Simulation summary

r2SCAN gives wurtzite-type AlN with lutetium substituted on 8.33% of the cation sites (single-domain (0001) epitaxial film, -2% biaxial strain, alloy modeled by one Al$_{44}$Lu$_4$N$_{48}$ SQS) (remark: not checked against measurements) a piezoelectric stress constant e33 of 1.24 C/m², a piezoelectric stress constant e31 of -0.71 C/m², a piezoelectric stress constant e15 of -0.44 C/m² and a substrate-clamped piezoelectric coefficient (e$_{31}$,f) of -1.10 C/m².
r2SCAN gives polar orthorhombic HfO$_2$ (S.G. 29, Pca21), 1.56% O site vacancies, uncompensated (+2% biaxially strained single-domain (111) film, Hf$_{32}$O$_{63}$ cell, axes 1 and 3 along the long axis and the fluorite-referenced polarization, respectively) (remark: not checked against measurements) a piezoelectric stress constant e33 of -1.54 C/m², a piezoelectric stress constant e31 of -2.80 C/m², a piezoelectric stress constant e32 of -1.73 C/m², a piezoelectric stress constant e15 of -0.50 C/m² and a piezoelectric stress constant e24 of 0.60 C/m².
r2SCAN gives Zn and Ta co-doped wurtzite AlN (16.7% and 8.33% of cation sites, respectively) (cell and ions relaxed to zero stress, one Al$_{36}$Zn$_8$Ta$_4$N$_{48}$ SQS cell, single ferroelectric domain) (remark: not checked against measurements) a piezoelectric stress constant e33 of 1.49 C/m², a piezoelectric stress constant e31 of -0.48 C/m², a piezoelectric stress constant e15 of -0.25 C/m² and a substrate-clamped piezoelectric coefficient (e$_{31}$,f) of -0.98 C/m².
r2SCAN predicts that Pca2₁ HfO$_2$ with 6.25% Ti on the cation sites (film orientation (001), biaxial strain 0%, alloy model: one Hf$_{30}$Ti$_2$O$_{64}$ SQS, domain state: single, tensor axes: 1 = long axis, 3 = P direction from the fluorite reference) (remark: not checked against measurements) has a piezoelectric stress constant e33 of -1.64 C/m², a piezoelectric stress constant e31 of -2.83 C/m², a piezoelectric stress constant e32 of -1.95 C/m², a piezoelectric stress constant e15 of -0.52 C/m² and a piezoelectric stress constant e24 of 0.57 C/m².